With r2SCAN meta-GGA, we obtain for MoMnFeAl (space group #216) a lowest zone-centre optic mode frequency (negative when imaginary) of 196.8 cm^-1.

Calculations on VCuSn2 (space group #123) with N12 (remark: not the ground state; doubtful) yield an E_f of 0.05 eV per atom.